Crystal	System	Method	Length of its H-Si bond to the surface (before the kick) [Å]	Bader charge of the kicked H (before the kick) [e]
Si(110), with one H on each top Si atom, then modified (added HCl: 1.6 per nm²)	recoil ejection of H from the surface, kick along the outward normal to the H atom, which has 1 H-Si bond to the surface and lies 1.12 Å below the highest atom, 1.25 nm² cell at 0 K	DFT-r2SCAN	1.48	-0.61